Simulation summary

compound	system	method	r_min(Ru–C), charge state q = +2 [Å]	off-centre displacement of the Ru atom at charge +2 [Å]	r_min(Ru–C), charge state q = +1 [Å]	off-centre displacement of the Ru atom at charge +1 [Å]	r_min(Ru–C), charge state q = 0 [Å]	off-centre displacement of the Ru atom at charge 0 [Å]
4H-silicon carbide	ruthenium substituting for silicon, lattice site of multiplicity 2 and Wyckoff letter b, bonded to 4 C, bond lengths averaging 1.89 Å	DD-RSH-CAM	1.93	0.01	1.94	0.02	1.97	0.01